DFT results

Formula; Symmetry; System; Functional; Remark; Result
amorphous In2O3; -; In atom (bonded to 6 O at 2.11 to 2.31 Å) (the 2nd highest in coupling of 3 such), pristine structure from quench run 3; r2SCAN; "such values missed their lab check, which had only other elements; a learned potential made the glass; the sign means little, as η is near 1"; "quadrupole coupling C_Q of ¹¹⁵In 196 MHz; field-gradient asymmetry η 0.99"
unmodified WO3(001) in the monoclinic phase; -; ordered monolayer of the phosphonic acid C8H19O3P (R-PO(OH)2 → RPO3H* + H*, R = octyl, H* on a surface anion), grafting density 3.69 molecules/nm², 2 per simulation cell; optB88-vdW on rev-vdW-DF2 geometries; "this kind of calculation missed its lab check; such changes were mostly too negative; protons moved, so the layer isn't quite the equation's product"; change in work function on coating (the step in the vacuum level, with no band bending) -2.07 eV
W; Im-3m; free-standing 0.63 nm thick (100) film, 4 atomic layers, 300 K, current along [001], by projection on atomic spheres; r2SCAN; "magnetic here, unlike the bulk, perhaps spuriously; functionals differ widely on its moments"; "share of the ballistic conductance (layer 1 from the top) 36.6 %; share of the ballistic conductance (layer 2 from the top) 13.4 %"
HfO2:Ca (Pca2₁, 3.12% cation-site substitution, 1.56% of O sites vacant for charge balance); -; single-domain (111) epitaxial film at -2% in-plane biaxial strain, single Hf31CaO63 SQS, 1 ∥ long axis, 3 ∥ polarization defined relative to the fluorite phase; r2SCAN; not checked against measurements; "piezoelectric constant e33 -1.47 C/m²; piezoelectric constant e31 -1.20 C/m²; piezoelectric constant e32 -1.50 C/m²; piezoelectric constant e15 -0.15 C/m²; piezoelectric constant e24 0.63 C/m²"
β-trisilicon tetranitride; -; point defect P_Si, +1 charge state, 1 × 10²⁰ defects per cm³, excluding scattering by free carriers, isotropic average; PBEsol (partly with r²SCAN force constants) + T-matrix and Boltzmann transport; "the same calculation in r2SCAN missed its lab check on dopants that give free carriers; the defect's scattering is probably a little low; this method makes the pure crystal's conductivity far too high"; "lattice thermal conductivity at 200 K 260 W/(m K); lattice thermal conductivity at 400 K 103 W/(m K); lattice thermal conductivity at 600 K 62.8 W/(m K)"
CuAl; C2/m; (001) surface, outer planes as cut: AlCu/Al/Cu/Cu at depths of 0.0/0.1/1.3/1.4 Å, axes: 12.1 × 4.1 × 6.9 Å; rev-vdW-DF2; not checked against measurements; work function 4.1 eV
L12 Al3Li(111) with a flat, clean surface; -; surface cell area 111 Å²; PBEsol + Boltzmann transport; the same calculation in r2SCAN missed its lab check on pure metals; "diffuseness 1 - p of electron scattering (share of drift momentum lost, 0 if specular) 0.685; added resistivity times thickness per surface of a thick film 9.69 μΩ cm nm; diffuseness 1 - p of electron scattering (share of drift momentum lost, 0 if specular) (before relaxation) 0.682; added resistivity times thickness per surface of a thick film (if it were fully diffuse) 14.14 μΩ cm nm"
gaseous MoCpF⁺; -; quartet, cation of: (cyclopentadienyl)fluoromolybdenum; ωB97X-D3(BJ); -; "Hirshfeld charge on the Mo atom 0.88 e; Hirshfeld charge on the cyclopentadienyl ligand 0.36 e; Hirshfeld charge on the F atom -0.23 e; Hirshfeld spin population on the Mo atom 2.73; Hirshfeld spin population on the cyclopentadienyl ligand 0.21; Hirshfeld spin population on the F atom 0.05"
bare (110) face of molybdenum; -; "bis(tert-butylimido)bis(dimethylamido)molybdenum adsorbed on a full inhibitor layer of butylphosphonic acid (bound by BuPO3H2 → PC4H10O3* + ½ H2; 5.9 per nm²), less one molecule per cell,, supercell area 1.54 nm², p_gas = 10 Pa"; transition-state theory on optB88-vdW//r²SCAN+rVV10; "not checked against measurements; the reference layer relaxed to a lower form; with estimated vibrations"; log10 of the equilibrium fractional coverage by the intact molecule, ignoring reactions (250 °C) -7.9
gas-phase release of a singly charged chlorine cation from AsOCl3⁺ to form AsOCl2; -; -; ωB97M-V//ωB97X-D3(BJ); not checked against measurements; dissociation energy at 0 K 5.24 eV
adsorbed O atom on suspended monolayer GeS with the puckered, black-phosphorus-like structure; -; -; HSE06; "the same atoms are lower as another defect; such sites, shapes and spins missed their lab check"; "height of the O atom above the sheet's outer atomic plane (charge +1) 0.76 Å; Bader charge of the O atom (charge +1) -1.27 e; net spin moment (charge 0) 0.0 μB; distance from the O atom to its nearest neighbour, Ge (charge 0) 1.74 Å; Bader charge of the O atom (charge 0) -1.31 e; net spin moment (charge -1) 1 μB"
non-crystalline In–Ga–Zn oxide with [In]:[Ga]:[Zn] = 1:2:1; -; "O atom (bonded to 2 In and 1 Ga; 3.76 Å from the defect) at an O vacancy holding one H (charge +1; as H on metal; the missing O was bonded to 1 In, 1 Ga and 1 Zn; nearest metals Ga at 1.8 Å, In at 2.1 Å, Zn at 2.5 Å, Ga at 2.8 Å and Zn at 3.4 Å)"; LAK on r²SCAN geometries; "such values missed their lab check; a learned potential made the glass"; quadrupole coupling C_Q of ¹⁷O 5.17 MHz
reaction Rh(CH2CHCH2)3(g) + 18 HCOOH(g) → Rh(s) + 27 CO(g) + 33/2 H2(g) + 9 H2O(g); -; -; RPBE//rev-vdW-DF2; this method missed its lab check, putting depositions too far uphill; "electronic reaction energy 23.45 eV; reaction free energy with each gas at 1 bar (200 °C) -3.81 eV; reaction free energy with each gas at 1 bar (300 °C) -8.49 eV; reaction free energy with each gas at 1 bar (400 °C) -13.19 eV"
4H-carborundum; -; nearest-neighbor B_C–Vac_C pair, 4H polytype, charge 0, spin 1/2, on the quasi-cubic site of C and the quasi-cubic site of C, about C1 symmetry, nucleus: B with 4 Si at 1.92 to 1.96 Å, part of the defect, 3.53 Å from the atom with the most spin; r²SCAN on HSE06 geometries; in a test radical the isotropic part was over 25% off the all-electron value; "isotropic ¹¹B hyperfine coupling a -1.70 MHz; axial ¹¹B hyperfine coupling b (A∥ = a + 2b) 0.85 MHz"
non-crystalline In–Ga–Zn oxide with [In]:[Ga]:[Zn] = 2:3:1; -; "O atom (neighbours Ga at 1.88 Å (which has 4 O), Zn at 1.94 Å (4 O), In at 2.33 Å (5 O); 1.53 Å from the defect) at an O vacancy (charge +2; the missing O was bonded to 2 In, 1 Ga and 1 Zn; nearest metals Ga at 1.7 Å, Zn at 2.1 Å, In at 2.4 Å, In at 2.5 Å and In at 3.5 Å)"; r2SCAN; "not checked against measurements; a learned potential made the glass; includes a lasting rearrangement of the glass; without the cell's charged background, about 0.2 eV higher per unit of positive charge; with the core hole its sign may differ"; "initial-state O 1s binding-energy shift (relative to its element's mean in the defect-free film) 0.60 eV; initial-state O 1s binding-energy shift (relative to the same atom without the defect) 1.06 eV"
nitrogen substituting for oxygen in amorphous Ga2O3; -; O site, pre-defect bonds to Ga of 1.85/1.85/1.96 Å, EF = EC, vs. ½N2 and ½O2; HSE06; "a learned potential made the glass; not checked against measurements, and a related check on crystals missed; a single hole may be bound too weakly; one site in one model"; formation energy (charge 0) 5.04 eV